[HISS] La2PdO2(100) [I4/mmm, #139], film 3.9 angstroms in thickness: ionization energy = 3.65 eV
[r²SCAN] CaMnCl6, neutral vacancy on the chlorine sublattice in a sheet, 32-atom simulation cell: ionization energy = 7.49 eV
[PBEsol] Cs3GaF6 [R-3], (11-20) surface, 10.1 Å film (remark: doubtful: the cells may differ in a second way, such as a distortion that only some of them made, so their differences needn't come from the stated change): ionization energy = 7.26 eV
[PBEsol] Cs5AuAs2(11-20) [R-3m, #166], film 6.1 angstroms in thickness: ionization energy = 1.42 eV
[LDA] CdInSbS(11-20) [R3m, #160], film 4.4 angstroms in thickness: ionization energy = 5.55 eV
[r²SCAN] TaWReS6 [Cm, #8], 2D form, 2-layer (remark: doubtful): ionization energy = 5.45 eV
[HISS+SOC] Ag2HfCl6 [P-31m, #162], 2D form, 4-layer (remark: doubtful: the cell may not be fully relaxed): ionization energy = 8.53 eV
[HSE06+D3(BJ)] NbO2I [Pnma, #62], 2D form, 1 layer thick: ionization energy = 6.28 eV
[r²SCAN] ZnAl4As4Se(11-20) [R3m, #160], film 4.0 angstroms in thickness: ionization energy = 5.89 eV
[r²SCAN] potassium polonide (K2Po) [Fm-3m, #225], (111) surface plane, film 9.6 angstroms in thickness: ionization energy = 3.60 eV
[SOGGA] NiTaO4(110) [I41md, #109], film 4.6 angstroms in thickness: ionization energy = 7.03 eV
[HSE06] RbY2TlS4(11-20) [P-6m2, #187], film 8.0 angstroms in thickness: ionization energy = 4.96 eV
[PBEsol+D3(BJ)] CaLaAgTe3(010) [P21/m, #11], film 10.8 angstroms in thickness: ionization energy = 4.74 eV
[PBEsol] Sr2ZnWO6 [I4/m], (100) surface, 11.1 Å film: ionization energy = 5.71 eV
[PBEsol] cesium calcium bromide (CsCaBr3) [Cmcm, #63], (100) surface plane, film 6.4 angstroms in thickness: ionization energy = 4.93 eV
[LDA] AuAsO4(100) [I-4, #82], film 6.0 angstroms in thickness: ionization energy = 7.88 eV